gaseous FeCp, name: (cyclopentadienyl)iron by ωB97M-V//ωB97X-D3(BJ) (remark: a ground state's spin is unsure) → Fe(4s) character of the hole left by vertical ionisation 87 %, proportion of the orbital vacated on vertical ionisation lying outside the occupied shells of the free atoms 9 %, r.m.s. radius of the orbital that loses an electron on vertical ionisation 1.8 Å
gaseous FeBr, name: iron monobromide by ωB97M-V//ωB97X-D3(BJ) (remark: a ground state's spin is unsure) → Fe(4s) character of the hole left by vertical ionisation 71 %, Br(4p) character of the hole left by vertical ionisation 15 %, proportion of the orbital vacated on vertical ionisation lying outside the occupied shells of the free atoms 12 %, r.m.s. radius of the orbital that loses an electron on vertical ionisation 1.9 Å